## AbA/BcB/CaC/AbA/BcB-stacked 5L WSe₂, site order: bottom to top, uppercase = anion
LDA results
remark: not checked against measurements
valence band maximum relative to the vacuum above: -5.162 eV
conduction band minimum relative to the vacuum above: -4.239 eV